Calculations on Al4Nb3O14 (P-1, #2) with r2SCAN yield a shear modulus of 100 GPa and an E of 261 GPa.
Calculations on Cr4Si2O9F2 (P321) with r2SCAN+U+rVV10 yield a shear modulus of 50 GPa and an E of 120 GPa.
With r2SCAN+U+rVV10, we obtain for Cs2W2O7 (P21/c) a shear modulus of 31 GPa and an E of 80 GPa.
With r2SCAN+rVV10, we obtain for Tb2Ge2O7 (P1) a shear modulus of 46 GPa and an E of 123 GPa.
Calculations on BaCaBe4N4 (P4/nbm) with r2SCAN yield a shear modulus of 69 GPa and an E of 172 GPa.
With r2SCAN+rVV10, we obtain for CaMgTeSe (P63mc, #186) a shear modulus of 32 GPa and an E of 79 GPa.
With r2SCAN, we obtain for Ag3Ni2O6 (P63/mcm, #193) a shear modulus of 35 GPa and an E of 97 GPa.
Calculations on Y2Ru2In (P4/mbm, #127) with r2SCAN yield a shear modulus of 34 GPa and an E of 92 GPa.
Calculations on SmPtGe (I41md, #109) with PBEsol yield a shear modulus of 33 GPa and an E of 92 GPa.
Calculations on HgV2O6 (C2/m, #12) with r2SCAN+U yield a shear modulus of 21 GPa and an E of 53 GPa.
Calculations on Y2NiRhSi2 (Pmc21) with r2SCAN yield a shear modulus of 55 GPa and an E of 144 GPa.
Calculations on WO2 (P42/mnm) with r2SCAN+U yield a shear modulus of 99 GPa and an E of 264 GPa.
With r2SCAN+rVV10, we obtain for Bi15MoAs8S12 (P3m1) a shear modulus of 28 GPa and an E of 70 GPa.
With PBEsol, we obtain for rhombohedral GeSe a shear modulus of 34 GPa and an E of 83 GPa.
With r2SCAN, we obtain for Nb12TlInSi4C6 (P-6) a shear modulus of 94 GPa and an E of 242 GPa.
With r2SCAN+rVV10, we obtain for La4Ir2Te (R-3m, #166) a shear modulus of 22 GPa and an E of 55 GPa.
Calculations on ZnB2O4 (I-4, #82) with r2SCAN+rVV10 yield a shear modulus of 111 GPa and an E of 282 GPa.
Calculations on InAsO4 (Cmcm, #63) with r2SCAN+rVV10 yield a shear modulus of 45 GPa and an E of 115 GPa.
With r2SCAN, we obtain for NiPt (P3m1, #156) a shear modulus of 95 GPa and an E of 250 GPa.
Calculations on AlTaWO6 (Cmmm, #65) with r2SCAN+rVV10 yield a shear modulus of 124 GPa and an E of 321 GPa.
Calculations on PdAu6In (I4/mmm) with r2SCAN yield a shear modulus of 26 GPa and an E of 72 GPa.
With r2SCAN+rVV10, we obtain for Y2ZrC2 (P-3m1) a shear modulus of 49 GPa and an E of 125 GPa.
Calculations on Zr4Pt13Au3 (P-3m1, #164) with PBEsol yield a shear modulus of 89 GPa and an E of 238 GPa.
With r2SCAN, we obtain for Sr2Th3CSb3 (P63/mcm, #193) a shear modulus of 33 GPa and an E of 84 GPa.